[r2SCAN meta-GGA] GeBiTe3 [P-31m] (remark: doubtful: it includes the strain energy of another functional's geometry): heat of formation = -0.20 eV/atom
[DFT (PBEsol)] LaOH [#166]: mass density = 5.662 g/cc, average nearest-neighbor distance = 2.431 Å, cell parameter a = 4.001 Å, lattice parameter c = 19.79 Å, average La-site bond length (8 nearest neighbors) = 2.465 Å